| crystal | symmetry | case | theory | remark | N₂ dissociation TS energy (RPBE) [eV] |
|---|---|---|---|---|---|
| Y₇In₃N₂ | Cmmm | (010) surface | RPBE | on (010), next to Y, at a higher saddle than the lowest, with the bond at 1.29 Å | 0.887 |
| La₄P₃Se | Cmmm | (010) surface | RPBE | on the La2PSe side of (010), next to La and P, at a higher saddle than the lowest, with the bond at 1.47 Å | 2.626 |